According to r2SCAN, orthorhombic AcIrGaSn2 in Cmcm has a ρ_calc of 10.03 g/cm³, a formation energy ΔEcp relative to the most competing phases of 40 meV atom⁻¹, a cohesion energy of 4.67 eV atom⁻¹ and a total density of states (TDOS) at EF of 0.35 per eV per atom.
According to r2SCAN+rVV10, the (001) tetragonal HfTiSe surface in P4/nmm has a surface energy σ of 0.3 J m⁻².
At the r2SCAN+U level, rhombohedral Sr2MnFeO6 in R3m shows a ρ_calc of 5.35 g/cm³ and a formation energy ΔEcp relative to the most competing phases of 13 meV atom⁻¹.
At the r2SCAN level, hexagonal ZrBe2 in P6/mmm shows a formation energy from the elements of -0.2 eV atom⁻¹.
At the PBE level, cubic GdTaIr6 in Fm-3m shows a maximum local magnetic moment of 6.87 Bohr magnetons, a Js of 0.63 T, an absolute spin polarisation at the Fermi level of 11 % and an energy gain of the FM state over the most stable alternative spin configuration of 4 meV per magnetic atom.
According to r2SCAN+rVV10, tetragonal LaScSb in I4/mmm has a volume per atom of 29 A^3/atom.
According to r2SCAN, Cs6AcSc(AsO4)4 in C2/m has a volume per atom of 19 A^3/atom.
At the r2SCAN level, triclinic SrCdAs2O7 in P-1 shows an ε_elec from r2SCAN of 3.25.
According to PBEsol, SiO2: α-quartz with 3 C and 1 H added, and 3 Si removed, in charge state +1, structure e89254 has an energy relative to the starting structure of -0.22 eV.
In the lab, Tl3TaS4 (I-43m) shows an optical gap of 2.6 eV (optical transmittance edge). According to HSE06, cubic Tl3TaS4 in I-43m has a calculated VBM–CBM gap of 3.2 eV.
According to r2SCAN, tetragonal BaLa4Cu5O15 in P4/m has a volume per atom of 11 A^3/atom.
According to r2SCAN ΔSCF with a full core hole, the H3CO-Si(CH2)-O-Si(O)(O)-F dimer structure at an applied strain of +2% has an O 1s CLS of 0.02 eV and a right-atom Si 2p core level shift of 3.86 eV.